At the r2SCAN meta-GGA level, RuNbO4 (C2/m) (no spin) shows a ΔH_f of -2.0 eV atom⁻¹. According to DFT (PBEsol), CdP4 (P21/c) has a ΔH_f of -0.1 eV atom⁻¹. According to r²SCAN+U, rhombohedral La7Mo7O30 (R-3) has a ΔH_f of -2.8 eV atom⁻¹. According to r2SCAN meta-GGA, tetragonal Ti4NiC2 (I4/mmm) has a ΔH_f of -0.7 eV atom⁻¹.